detailed balance with unit sticking on r²SCAN+rVV10//rev-vdW-DF2 gives Al(N(CH3)2)3 adsorbed on Al/Cu-terminated η2-CuAl(001) (axes b < c < a) (remark: the same calculation in rev-vdW-DF2 missed its lab check on binding energies) a log₁₀ of the desorption rate coefficient in s⁻¹ at 200 °C of -15.2, a log₁₀ of the desorption rate coefficient in s⁻¹ at 300 °C of -9.3 and a log₁₀ of the desorption rate coefficient in s⁻¹ at 400 °C of -5.1.